DFT results

formula	space group	method	remark	result
KPrPdO3	C2/m	HSE06	4f levels left out	calculated least direct gap 2.64 eV
HMgPd2	P6_222, no. 180	r2SCAN	-	size of the swelling with its H 8.4 %
As2Np	P4/nmm, no. 129	r2SCAN	-	formation energy -0.93 eV/atom
Cl5Na4Tl	I4/m, no. 87	r2SCAN+rVV10	-	share of Tl s in the valence edge 40 %